Calculated properties

[hybrid DFT (HSE06)] zinc-blende GaAs, Cl_As defect, minimum-energy configuration at every charge state: relaxation volume in charge state +2 with the Fermi level at the valence band maximum = 12.9 Å^3, trace of the relaxation volume tensor for q = +2, E_F at the CBM = 50.4 Å^3, rate of change of the formation energy with equibiaxial tensile strain in (001), charge +2, Fermi level at the top of the valence band = -67 meV/%, slope of defect formation energy vs. tensile strain, uniaxial stress along [110], charge +2, Fermi level at the valence band edge = -33 meV/%